DFT results

InGaZnO₄ (amorphous, low density, 4.75 g/cm³), O atom (bonded to 1 Ga and 2 Zn; 3.91 Å from the defect) at an O vacancy (charge +2; the missing O was bonded to 2 In and 1 Zn; nearest metals Zn at 2.4 Å, Zn at 2.8 Å, In at 2.9 Å, Ga at 3.9 Å and Zn at 4.0 Å) / HSE06 on r2SCAN geometries (remark: such values missed their lab check; a learned potential made the glass; includes a lasting rearrangement of the glass) / quadrupole coupling C_Q of ¹⁷O 4.20 MHz